DFT results

rev-vdW-DF2 predicts that the surface reaction Rh(acetylacetonate)* + H* → Rh* + acetylacetone* on Rh(100) (Hacac: acetylacetone (enol), acac: acetylacetonate) has a Rh-O distance in the transition state (breaking bond) of 2.61 Å, a O-H distance in the transition state (forming bond) of 1.39 Å, a magnitude of the transition state's imaginary frequency (rigid slab) of 997 cm-1, a net Bader charge on the adsorbate in the transition state of -0.45 e and a zero-point correction to the forward barrier of -0.03 eV.